We ran r²SCAN, intrinsic part, bands filled at 300 K on tetragonal Hf5Bi4 (I4/m) (remark: without its moments) and found that its SHC for spin along the spin-current direction (r2SCAN) is 136 ħ/e S/cm and its σSH (r2SCAN) is -408 ħ/e S/cm.
When orthorhombic MgPb2Bi2 (Cmc2_1) is calculated with r²SCAN, intrinsic part, bands filled at 300 K, the SHC for spin along the spin-current direction (r2SCAN) is 72 ħ/e S/cm and the σSH (r2SCAN) is 245 ħ/e S/cm.
We ran r²SCAN, intrinsic part, bands filled at 300 K on W2Ir2PtB5 (Imm2) and found that its SHC for spin along the spin-current direction (r2SCAN) is 298 ħ/e S/cm and its σSH (r2SCAN) is -242 ħ/e S/cm.
When Hf3Si2 (P4/mbm) is calculated with r²SCAN, intrinsic part, bands filled at 300 K (remark: two meshes differ by 8), the SHC for spin along the spin-current direction (r2SCAN) is 10 ħ/e S/cm.